- Ti4C3N (Pm-3m): revPBE (remark: doubtful: it includes the strain energy of another functional's geometry) energy of mixing ΔE_mix (reference states: TiC and TiN, both in space group Fm3̄m) -32.39 meV atom⁻¹